{"compound": "InNbO4", "space_group": "P2/c", "system": "under uniaxial strain of +1.5% in the [010] direction", "method": "GGA-PBEsol", "median energy of optical transitions [eV]": 6.543, "strain-induced change in total energy [meV per atom]": 1.149, "applied uniaxial stress (σ > 0 for tension) [GPa]": 2.210}
{"compound": "thortveitite-type Ge2O7Sc2", "system": "under 12 GPa pressure", "method": "HSE06+BSE", "median energy of optical transitions [eV]": 8.685}
{"compound": "S7SeSnZn7", "space_group": "P3m1", "method": "GGA-PBEsol", "median energy of optical transitions [eV]": 5.053}
{"compound": "Ba2CdSeO6", "space_group": "Fm-3m", "system": "on the lattice of Ba2MgSeO6", "method": "GGA-PBEsol", "median energy of optical transitions [eV]": 8.170}
{"compound": "Al7As2N3Sb2", "space_group": "P1", "system": "constrained to the Ga7N3Sb2As2 lattice", "method": "r²SCAN", "median energy of optical transitions [eV]": 4.267}
{"compound": "GeLi2Se4Sr", "space_group": "I-42m", "system": "under 1.5 GPa pressure", "method": "GAM", "median energy of optical transitions [eV]": 5.508}
{"compound": "Se3Zr", "space_group": "P21/m", "system": "under biaxial strain of +2% in the (001) plane", "method": "rev-vdW-DF2", "median energy of optical transitions [eV]": 3.565, "strain-induced change in total energy [meV per atom]": 6.667, "half-trace of the in-plane stress tensor (compression negative) [GPa]": 2.216}
{"compound": "OZn", "space_group": "F-43m", "system": "applied [110]–[001] shear of +3.38%", "method": "r²SCAN", "median energy of optical transitions [eV]": 7.921, "strain-induced change in total energy [meV per atom]": 2.919, "stress in shear [GPa]": 2.234}
{"compound": "O4SnSr2", "space_group": "P42/ncm", "system": "under uniaxial strain of -1% in the [001] direction", "method": "GGA-PBEsol", "median energy of optical transitions [eV]": 8.440, "strain-induced change in total energy [meV per atom]": 0.749, "applied uniaxial stress (σ > 0 for tension) [GPa]": -1.502}
{"compound": "CaO3Sn", "space_group": "P4/mbm", "method": "TASK", "median energy of optical transitions [eV]": 10.88}
{"compound": "akimotoite (MgSiO3)", "space_group": "R-3", "system": "-1.5% biaxial strain in the (11-20) plane", "method": "TASK", "median energy of optical transitions [eV]": 16.62}
{"compound": "Ba5Bi2OSe", "space_group": "P4/mmm", "method": "LDA", "median energy of optical transitions [eV]": 2.881}
{"compound": "O5Ta2", "space_group": "C2/m", "system": "under 6 GPa pressure", "method": "GGA-PBEsol", "median energy of optical transitions [eV]": 6.542}
{"compound": "AgNbO3", "space_group": "C2/m", "method": "rev-vdW-DF2", "median energy of optical transitions [eV]": 5.867}
{"compound": "SnPtS3Se", "space_group": "Pm", "method": "G0W0+BSE", "median energy of optical transitions [eV]": 4.359}
{"compound": "Zr2SOH2Br2", "space_group": "Pm", "system": "+1.2% shear strain between [100] and [010]", "method": "rev-vdW-DF2", "median energy of optical transitions [eV]": 5.378, "strain-induced change in total energy [meV per atom]": 0.520, "stress in shear [GPa]": 0.818}
{"compound": "MoS2", "space_group": "P-6m2", "method": "LDA", "median energy of optical transitions [eV]": 3.848}
{"compound": "Na3Ag3Sb2", "space_group": "R-3m", "method": "r²SCAN", "median energy of optical transitions [eV]": 2.323}
{"compound": "CdCsF5Rb2", "space_group": "Immm", "method": "r²SCAN", "median energy of optical transitions [eV]": 14.74}
{"compound": "AuCl3", "space_group": "P21/c", "system": "under biaxial strain of +0.75% in the (001) plane", "method": "rMS-RPBEl", "median energy of optical transitions [eV]": 4.772}
{"compound": "Ba2P2O7", "space_group": "C2/m", "method": "r²SCAN", "median energy of optical transitions [eV]": 12.71}
{"compound": "Fr2LiNaSe2", "space_group": "P-4m2", "method": "GGA-PBEsol", "median energy of optical transitions [eV]": 5.184}
{"compound": "Ag2CaS4Si", "space_group": "Pmn21", "method": "r²SCAN", "median energy of optical transitions [eV]": 6.326}
{"compound": "Mg4SSe2Te", "space_group": "C2", "method": "DD-r2SCANH", "median energy of optical transitions [eV]": 7.720}
{"compound": "As4Mg2SiSn", "space_group": "I-4", "system": "under biaxial strain of +2% in the (100) plane", "method": "mTASK", "median energy of optical transitions [eV]": 5.342}
{"compound": "InPPd2Zr2", "space_group": "I-42d", "system": "under biaxial strain of +2.25% in the (100) plane", "method": "WC", "median energy of optical transitions [eV]": 2.271}
{"compound": "O2Zn", "space_group": "Pa-3", "system": "under uniaxial strain of +3% in the [110] direction, other dimensions fixed", "method": "GGA-PBEsol", "median energy of optical transitions [eV]": 8.869, "strain-induced change in total energy [meV per atom]": 6.046, "applied uniaxial stress (σ > 0 for tension) [GPa]": 6.909}
{"compound": "F3In2P3Sc2", "space_group": "C2", "method": "mTASK", "median energy of optical transitions [eV]": 4.754}
{"compound": "CKN", "space_group": "Cc", "method": "GGA-PBEsol", "median energy of optical transitions [eV]": 9.657}
{"compound": "AgS2Sb", "space_group": "Pnma", "method": "r2SCAN+D3(BJ)", "median energy of optical transitions [eV]": 3.848}
{"compound": "antifluorite GeMg2", "system": "under uniaxial strain of -1% in the [001] direction", "method": "r²SCAN", "median energy of optical transitions [eV]": 3.270, "strain-induced change in total energy [meV per atom]": 0.883, "applied uniaxial stress (σ > 0 for tension) [GPa]": -1.205}
{"compound": "SrN6", "space_group": "P21/m", "method": "LAK", "median energy of optical transitions [eV]": 6.304}